Simulation summary

| formula | symmetry | case | functional | remark | result |
|---|---|---|---|---|---|
| wurtzite AlN | P63mc | Ca on Al's site next to Ge on Al's site, charge +1, spin 1/2, about C1 symmetry, nucleus: N with 4 Al at 1.86 to 1.91 Å, 2.79 Å from the atom with the most spin | DD-PBE0 on HSE06 geometries | - | ¹⁴N Fermi contact hyperfine constant 3.59 MHz; ¹⁴N anisotropic hyperfine constant b (A∥ = a + 2b) 3.22 MHz; CQ(¹⁴N) 0.11 MHz; integrated spin magnetization in the atom's Voronoi volume 0.056 electrons |
| Al at the coincidence interface of Ir(111) with Al-terminated α-Al2O3(0001) | - | substituting at the Ir site of greatest compression, areal density one solute per 0.77 nm², 3:1 cell matching, rotation angle 30°, Al₂O₃ in-plane strains of -1.1% and -1.1% | r²SCAN | not checked against measurements; an idealized interface, with no sites tried inside the Al2O3; the cell's two interfaces act on each other across the thin layer | segregation energy ΔE_seg from a bulk Ir substitutional site (negative if bound) -0.56 eV |
| TiO₂ in non-crystalline form | - | reaction Ti-O + CH3OH → Ti-OCH3 + H-O of one molecule with one Ti-O bond, product structure, from one representative bond of length 1.95 Å between the attacked Ti (bound to 6 O) and the departing O (bound to 3 Ti, at 107° and 135° to the bond) | r²SCAN+rVV10 | a learned potential made the glass; other bonds change too; the attacked bond doesn't fully break | r(Ti_attacked–O_leaving) 2.28 Å; Ti–O distance (attacked atom to the molecule's O) 2.00 Å; distance between the O of the molecule and the transferred H 2.95 Å; d(O_leaving–H_transferred) 1.01 Å |
| monoclinic HfO2 | P21/c | Si on Hf's site next to Si on Hf's site, charge +1, spin 1/2, about C1 symmetry, nucleus: Si with 5 O at 1.70 to 1.89 Å, part of the defect, 1.75 Å from the atom with the most spin | PBEsol on HSE06 geometries | the isotropic part lacks core polarization | isotropic hyperfine constant a(²⁹Si) 15.5 MHz; axial spin-dipolar term b of the ²⁹Si A-tensor (A∥ = a_iso + 2b) -0.61 MHz |
| rocksalt magnesia | - | pair made of a lithium atom occupying a magnesium lattice site and a nitrogen atom occupying an oxygen lattice site, charge +3, spin 1/2, about Cs symmetry, nucleus: Mg with 6 O at 2.03 to 2.42 Å, 3.23 Å from the atom with the most spin, mean of 2 alike | PBEsol on HSE06 geometries | - | magnesium-25 quadrupole coupling constant eQV_zz/h 7.67 MHz; integrated spin magnetization in the atom's Voronoi volume 0.002 electrons |
| atomic chlorine on Mo(100) | - | Cl at its most stable site, 1.3 atoms/nm² | rev-vdW-DF2 | - | vibrational wavenumber of Cl in the frozen host (lowest of its three modes) 58 cm^-1; ν_mid(Cl) (middle of 3 modes, fixed host) 125 cm^-1; frequency ν of the stiffest of the three localized Cl modes with the host held fixed 253 cm^-1 |
| bismuth at the coincidence-lattice interface between the (111) face of Cu and the (0001) face of Ti | - | interfacial solute density of one atom per 0.66 nm², 4:3 surface cells in coincidence at 30°, titanium layer strained by -0.6% and -0.6% | r²SCAN | not checked against measurements; an idealized interface, with no sites tried inside the Ti; the conductor would break within itself first | surface segregation energy, substitutional solute in bulk Cu to the Cu fracture surface, negative if bound -2.78 eV |
| ordered Hf₀.₅Zr₀.₅O₂ | Pc | pair made of a lanthanum atom occupying a zirconium lattice site and a tungsten atom occupying a hafnium lattice site, ordered alloy, lowest-energy configuration for each charge state | HSE06 | the supercell may bias an open shell's anisotropy; not checked against measurements | linear strain dependence of the formation energy under in-plane biaxial tension on (001), defect charge -1, Fermi level pinned at the valence band edge -191 meV/%; strain sensitivity of the charged-state formation energy at the VBM, q = -1, uniaxial tensile stress along [100], signed per unit tensile strain -28 meV/% |
| Nb₄N₃ (niobium nitride) | I4/mmm | tin atom occupying a niobium lattice site, most favorable crystallographically distinct site, rich conditions limited only by the pure elements or spontaneous vacancies, no other intermetallics or compounds included | r²SCAN | not checked against measurements | defect formation energy of dissolved Sn, Nb-rich chemical potentials, bulk Sn reference 4.23 eV; defect formation energy of dissolved Sn, N-rich chemical potentials, bulk Sn reference 2.60 eV |
| α-cristobalite SiO2(101) with 4.9 single silanols per nm² | - | Cl atom (in AlCl; bonded to Al) of the adsorbed product of the step O-H* + O-AlCl2* → (O)2AlCl* + HCl (earlier: AlCl3 monomer binds at O-H and loses Cl as HCl), coverage 0.61 per nm² | r²SCAN on r²SCAN+rVV10 geometries | the product may have lower forms | ground-state partial charge on Cl from Bader analysis -0.81 e; Q_Bader of Cl (final state, incl. core-hole charge) 0.06 e; adsorbate's uptake of Bader electrons in response to core ionisation (overstates the charge transfer) 0.12 |
| pristine Al(100) | - | one impact of a neutral 25 eV Ar atom, 0° incidence along the surface normal, b = 1.06 Å and b = 1.96 Å for two top-layer Al atoms, Ts = 0 K, when the projectile feels the largest force | r²SCAN molecular dynamics | one trajectory, not a mean | force acting on the projectile 21.3 eV/Å; instantaneous distance of the projectile from the nearest aluminum atom 1.66 Å; depth of the projectile relative to the highest host atom (positive below, negative above) -1.01 Å; kinetic energy E_kin of the bombarding particle 13.47 eV |
| a-InGaZnO (In:Ga:Zn = 1:4:1) | - | O atom (bonded to 1 In and 2 Ga; 2.94 Å from the defect) at an O vacancy (charge 0; the missing O was bonded to 2 Ga and 1 Zn; nearest metals Ga at 1.6 Å, Zn at 1.7 Å, Ga at 2.2 Å, Ga at 2.6 Å and In at 3.3 Å) | r²SCAN | not checked against measurements; a learned potential made the glass; with the core hole its sign may differ | initial-state oxygen 1s core-electron binding energy minus its mean value in the film without defects 0.57 eV; initial-state ΔBE(O 1s) vs. the same atom without the defect 0.11 eV |
| otherwise H-covered Si(110) | - | band of the Si-H stretch of SiH bonded to Ge and two Si (one mode per cell) beside the reacting site before the step SiHCl3(g) → SiHCl2* + Cl* (at two bonded surface atoms (bare Ge and bare Ge)), 1.3 nm² cell | rev-vdW-DF2 | - | harmonic normal-mode frequency 2049 cm^-1 |
| Si_2Ge≡Ge• dangling bond with added F, near the SiO₂/relaxed Si₀.₅Ge₀.₅(001) interface | - | 0.9 Å deep in Si₀.₅Ge₀.₅, measured from interface 1 | HISS | one site in one model; the site was built around H, so may be tight; a lower structure may be missing; not checked against measurements | passivation reaction energy relative to F₂ molecules, with the Fermi level at Si₀.₅Ge₀.₅ midgap (negative if exothermic) -4.29 eV; passivation energy using HF, liberating 1/2 H₂, negative when exothermic, with EF at gap centre of Si₀.₅Ge₀.₅ -1.25 eV |
| decomposition of surface-bound CH₂CHCH(CH₂)O to surface-bound CH₂CHCHCH₂ and oxygen adatom on Rh(100) | - | - | RPBE//rev-vdW-DF2 | - | activation energy (Ea) relative to the adsorbed reactant state 0.65 eV |
| P42/nmc-phase ZrO₂ (tetragonal) | - | εxx = εyy = +3% referred to the polar phase's (101) plane, this phase's own lowest-energy orientation | r²SCAN+rVV10 | the tetragonal cell is distorted, and is tetragonal only on average | in-plane film stress, averaged over the two in-plane directions (tensile > 0) 4.2 GPa |